Calculated properties

Formula & Space group & System & Theory & Remark & Result \\
\hline
α-quartz SiO$_{2}$ & P3$_{2}$21 & substitutional carbon impurity at the oxygen site (C$_\text{O}$), net spin 2 μB at charge 0 and 1 μB at charge -1 & r²SCAN & this method missed its lab check & (0/1-) thermodynamic transition level above the valence band edge 4.22 eV; (0/1-) thermodynamic transition level below the conduction band edge 2.39 eV \\
tetragonal (P42/nmc) HfO2 with Mn on 6.25% of the cation sites and compensating vacancies on 3.12% of the O sites & - & stress-free, one quasi-random Hf30Mn2O62 cell & HSE06 & not checked against measurements; the tetragonal cell is distorted, and is tetragonal only on average & short lattice constant of the pseudocubic cell 5.082 Å; second-longest pseudocubic lattice parameter 5.095 Å; length of the longest pseudocubic cell edge 5.138 Å \\
dissociation of Ta(NH$_{2}$)F$_{4}$* into Ta(NH)F$_{4}$* and H* on N-terminated ε-TaN(10$\bar{1}$1) & - & - & rev-vdW-DF2 & this method puts whole depositions too far uphill & reaction energy with each species adsorbed separately -0.95 eV \\
Lu3Cu4Si4 & Immm & r2SCAN structure, axes a < b < c & r2SCAN + SOC + Boltzmann transport with a constant mean free path & not checked against measurements & transverse ordinary magnetoresistance Δρ/ρ$_{0}$ (three-axis mean, B × mean free path = 100 T·nm) 1.3 %; transverse ordinary magnetoresistance Δρ/ρ$_{0}$ (three-axis mean, B × mean free path = 1000 T·nm) 36 %; orbital Δρ$_{∥}$/ρ$_{0}$ averaged over three axes at Bℓ = 100 T·nm 0.41 %; orbital Δρ$_{∥}$/ρ$_{0}$ averaged over three axes at Bℓ = 1000 T·nm 6.7 % \\
gas-phase reaction Si(OMe)3(OiPr) → Si(OH)(OMe)3 + propene & - & - & transition-state theory on r2SCAN-D4//PBE0-D3(BJ) & not checked against measurements & log10 of the high-pressure-limit unimolecular rate constant k∞ in s⁻¹ at 200 °C -11.8; log10 of the high-pressure-limit unimolecular rate constant k∞ in s⁻¹ at 300 °C -7.3; log10 of the high-pressure-limit unimolecular rate constant k∞ in s⁻¹ at 400 °C -4.2 \\
gaseous InH2(NEtMe) & - & name: (ethylmethylamido)dihydridoindium & ωB97M-V//ωB97X-D3(BJ) & - & In(5p) character of the attached electron's orbital at the anion's equilibrium geometry 60 %; In(5s) character of the attached electron's orbital at the anion's equilibrium geometry 16 %; H(1s) character of the attached electron's orbital at the anion's equilibrium geometry 10 %; N(2p) character of the attached electron's orbital at the anion's equilibrium geometry 9 %; proportion of the added electron's orbital lying outside the occupied shells of the free atoms at the optimized anion geometry 5 %; root-mean-square (RMS) radius of the orbital occupied by the extra electron in the geometry-optimized anion 2.3 Å \\
F on O's site in amorphous In-Ga-Zn oxide (In:Ga:Zn = 3:1:1) & - & Fermi level at the conduction band minimum, against ½F2 and ½O2 & DD-PBE0 & a learned potential made the glass; not checked against measurements; some sites trap no further electrons & formation energy standard deviation among defect sites, charge +1 0.37 eV \\
gaseous antimony tribromide (SbBr3) & - & Br atom (bonded to Sb; one of 3 alike), isolated molecule & r2SCAN on r2SCAN+rVV10 geometries & - & initial-state Bader charge of Br (no core hole) -0.45 e; final-state Bader charge of Br, including the core-hole charge 0.17 e \\
ZnInGaO$_{4}$ & R3m & substitutional antimony impurity at the gallium site (Sb$_\text{Ga}$), ordered model, charge +2, no free-carrier scattering, 1e20 defects/cm³ & r2SCAN + T-matrix and Boltzmann transport & this method missed its lab check on dopants that give free carriers; the defect's scattering is probably a little low; the real, disordered material conducts heat much less well & κ$_{lat}$ perpendicular to c at room temperature 23.5 W/m·K; c-axis lattice thermal conductivity κ$_{L}$ at room temperature 18.4 W/m·K \\
OH-terminated amorphous HfO$_{2}$ (6.7 OH nm⁻²) & - & reaction C4H9S* + H2 → BuSH + H* at a full inhibitor layer of butanethiol (bound by BuSH + OH* → C4H9S* + H2O; 3.3 per nm²), 1.19 nm² cell, gas at 10 Pa & transition-state theory on rev-vdW-DF2//r2SCAN+rVV10 & r2SCAN+rVV10 missed its lab check on layers' densities and losses; one patch of a glass that a learned potential made & Arrhenius activation energy at 250 °C, relative to the adsorbed state 1.81 eV; log k (base 10, k in s⁻¹) for the surface reaction from the adsorbed state at 250 °C -6.9; log10 of the reverse rate constant in s⁻¹ at 250 °C 11.9; log10 of the reaction probability at 250 °C -20.2 \\
Ir(EtCp)(cod) adsorbed on Ir(211) & - & cod: 1,5-cyclooctadiene & RPBE//rev-vdW-DF2 & the same calculation in rev-vdW-DF2 missed its lab check & adsorption energy (negative values indicate binding) -0.61 eV; formation energy E$_{f}$ with respect to solid iridium and gaseous CH$_{4}$ and H$_{2}$ 17.07 eV \\
hydroxylated monoclinic ZrO2(-111), with 4.5 bridging OH per nm² & - & reaction O-H* + HfCp2Me2 → O-Hf(C5H5)2Me* + CH4 (HfCp2Me2 = bis(cyclopentadienyl)dimethylhafnium), 1.33 nm² cell & rev-vdW-DF2//r2SCAN+rVV10 & r2SCAN+rVV10 missed its lab check on barriers; includes a rearrangement of the surface & energy barrier with respect to the adsorbed state 0.45 eV \\